DFT results

CaMgPuO6 (space group P-31c, #163)
functional: HSE06
calculated energy band gap: 2.3 eV

Sr2Ca2Ni3C5 (space group C2/m, #12)
functional: r2SCAN
Sr 4d projected DOS at the Fermi level (states/eV per Sr atom): 0.22
Ca 3d projected DOS at the Fermi level (states/eV per Ca atom): 0.16
Ni 3d projected DOS at the Fermi level (states/eV per Ni atom): 0.20
C 2p projected DOS at the Fermi level (states/eV per C atom): 0.11